{"compound": "CoCu4IrMoW", "space_group": "Amm2", "system": "+0.5% (001) biaxial strain", "method": "r2SCAN meta-GGA", "volume per atom [Å³/atom]": 13.0}